Calculated properties

| compound | symmetry | method | spontaneous weak-ferromagnetic magnetisation μ_0M [mT] |
|---|---|---|---|
| TlCrO3 | Pnma, No. 62 | r2SCAN+U | 7.0 |
| Sr2LaOsO6 | P21/c | DFT (r2SCAN) | 11.1 |